Calculated properties

| Compound | Symmetry | Case | Functional | Remark | Result |
|---|---|---|---|---|---|
| hydroxylated m-HfO2(-111) (2.3 terminal OH nm⁻², 2.3 bridging OH nm⁻²) | - | reaction O-H* + Si2H6 → O-SiH3* + SiH4 (first ligand exchange), 1.31 nm² surface cell | HSE06-D3(BJ)//r2SCAN+rVV10 | not checked against measurements | adsorption energy before reaction (negative if bound) -0.87 eV; reaction energy (from the separated reactants to the separated products) -1.21 eV; reaction energy (from the separated reactants to the separated products, at the best site found) -1.42 eV; reaction energy (from the separated reactants to the adsorbed products, before desorption) -1.73 eV; desorption energy of the gaseous product 0.52 eV |
| α-cristobalite SiO2(101) with 4.9 single silanols per nm² | - | reaction O-Ge(OMe)3* + H2O → O-Ge(OH)(OMe)2* + MeOH (co-reactant's ligand exchange; following O-H* + Ge(OMe)4 → O-Ge(OMe)3* + MeOH; the grafted Ge is bonded to one O of the surface), 1.63 nm² cell | HSE06-D3(BJ)//r2SCAN+rVV10 with a ωB97M-V cluster correction | r2SCAN+rVV10 missed its lab check on barriers; a higher saddle may lie on the way | activation barrier (largest rise from a minimum to a saddle) 0.96 eV; transition-state energy (relative to the separated reactants) 0.21 eV; reverse barrier (largest rise from a minimum to a saddle) 0.81 eV; overall barrier (largest rise from any state to a later one, desorption included) 0.96 eV |
| a-Ga-Zn-O (cation ratio Ga:Zn = 1:2) | - | O atom (bonded to 2 Ga and 1 Zn; 2.97 Å from the defect) at interstitial H (charge -1; as a hydroxyl; nearest metals Zn at 2.5 Å, Ga at 2.5 Å, Zn at 2.6 Å, Ga at 2.7 Å and Zn at 2.8 Å) | HSE06 on r2SCAN geometries | such values missed their lab check; a learned potential made the glass; it may ionize in a larger cell; metals trap two of the electrons, and in HSE06 such forms are almost never as stable as charge +1 | quadrupole coupling C_Q of ¹⁷O 5.99 MHz |
| gas-phase dissociative ionization e⁻ + La(allyl)3 → La(allyl)2 + allyl⁺ + 2 e⁻ | - | - | PBE0-D3(BJ)//ωB97X-D3(BJ) | not checked against measurements | thermochemical threshold energy at 0 K 11.05 eV |
| wurtzite AlN | P6_3mc | pair made of a Be-for-Al substitution and a Zn-for-Al substitution (BeAl–ZnAl), charge -1, spin 1/2, about Cs symmetry, nucleus: Be with 4 N at 1.80 to 1.84 Å, part of the defect, 1.81 Å from the atom with the most spin | r2SCAN on HSE06 geometries | - | isotropic ⁹Be hyperfine coupling a 4.28 MHz; axial ⁹Be hyperfine coupling b (A∥ = a + 2b) -0.73 MHz; quadrupole coupling eQVzz/h of ⁹Be 0.31 MHz; net spin on the atom (in its Voronoi cell) -0.006 electrons |
| amorphous InGaZnO_x (In/Ga/Zn molar ratio 3/1/1) | - | Zn atom (bonded to 4 O at 1.92 to 2.02 Å), quenched structure 6, no defects | LAK on r2SCAN geometries | such values missed their lab check; a learned potential made the glass | quadrupole coupling C_Q of ⁶⁷Zn -14.8 MHz |
| Si(100)-(2×1) surface with all dimers doubly occupied by F (one per dimer atom) | - | one impact of a neutral 25 eV Cl atom, incident at 0° to the surface normal, trajectory 1.31 Å and 0.63 Å from two Si atoms at depths of 2.5 Å and 3.9 Å below the top respectively, 0 K slab | r2SCAN meta-GGA | not checked against measurements; not converged with the k-mesh; one trajectory, not a mean | lasting energy change (of the relaxed slab holding the Cl and whatever left it, at rest, over the untouched slab and the free projectile) 3.08 eV |
| Ni(CO)4 adsorbate on the NiSi(111) slab with mixed Ni–Si termination and a pre-existing adlayer of 3.5 CH3 units per nm² | - | 1.16 nm² surface supercell | rev-vdW-DF2 | this method missed its lab check on clean surfaces; an adsorbed state may be short-lived; it binds differently on the clean surface | change in adsorption energy from the clean surface (positive if weaker) 0.78 eV |